Computed values

Within PET-MAD-S 1.6 (machine-learned potential), ordered Sc4As0.5P0.5Bi3 (Immm, No. 71) is found to have a formation energy from the elements of -1.03 eV atom⁻¹.

V_Ge^{×} (next to 1 C) in Sn2Ge3C (Cm, No. 8) (supercell of 30 atoms) was studied in HSE (remark: doubtful: the average over energy may be far from the value at the Fermi level itself, and can even change the other way), where its electronic density of states near the Fermi level (within about 0.4 eV) equals 0.141 states/eV per atom.

Within r²SCAN, La4GeP2 (Cmcm, No. 63) is found to have an electronic density of states near the Fermi level (within about 0.4 eV) of 0.653 states/eV per atom.

ordered Mg0.25Cd0.75Se0.25S0.25Te0.5 (Cm, No. 8) was studied in HSE (remark: doubtful: it includes the strain energy of another functional's geometry), where its excess enthalpy over a mechanical mixture of Cm MgCd3S2Te2 and Cm MgCd3Se2Te2 equals 0.502 meV/atom.

Within HSE, V_Br^{×} (site 1 of 2) in Rb2WClBr5 (I4mm, No. 107) (36-atom cell, chemical potentials of the pure elements) (remark: doubtful: it includes the strain energy of another functional's geometry) is found to have an E_form of 2.52 eV.

Within r²SCAN, V_Hf^{×} in HfIr4Al3 (P4/mmm, No. 123) (32-atom cell, chemical potentials of the pure elements) is found to have an E_form of 3.71 eV.

the (10-10) ScHf2Rh4Zn surface (R-3m, No. 166) (5.2-Å-thick slab) was studied in GGA-PBEsol, where its surface energy equals 2.10 J m⁻².

Within r²SCAN, the (010) Sr2IrGa2 surface (C2/m, No. 12) (6.5-Å-thick slab) is found to have an electronic density of states near the Fermi level (within about 0.2 eV) of 0.470 states/eV per atom.

The (11-20) surface of TiIrPt (P63/mmc) (8.7 Å film) was studied in GGA-PBEsol, where its electronic density of states near the Fermi level (within about 0.2 eV) equals 0.684 states/eV per atom.

Within r²SCAN, AgAuIn2Sn2 (P-4m2, No. 115) is found to have an excess enthalpy over a mechanical mixture of F-43m AgInSn and F-43m AuInSn of 2.303 meV/atom.

Within HSE, Cu_Hf in hafnium germanate (I4_1/a, No. 88) (substitution level 1/8) is found to have a theoretical largest E_g near the Fermi energy of 3.755 eV, a theoretical occupied-unoccupied gap of 0.123 eV, a M_tot per cell of 3 μ_B and a largest atomic spin magnetic moment of 1.010 μ_B.

The (110) surface of Ta3Mo4Cr (P4/mmm) (11.1 Å film) was studied in HSE (remark: doubtful: it includes the strain energy of another functional's geometry), where its surface energy equals 3.01 J m⁻².